the reaction Al(acac)(CH3)* → Al(acac)* + CH3* on Mo(110), acac: acetylacetonate by harmonic transition-state theory on r2SCAN+rVV10//rev-vdW-DF2 (remark: the same calculation in rev-vdW-DF2 missed its lab check on barriers) => base-10 logarithm of the forward reaction rate constant in s⁻¹ at 200 °C 1.0, base-10 logarithm of the forward reaction rate constant in s⁻¹ at 300 °C 3.0, base-10 logarithm of the forward reaction rate constant in s⁻¹ at 400 °C 4.4, log10 kb (s⁻¹ per site, unit coverages) at 300 °C 4.3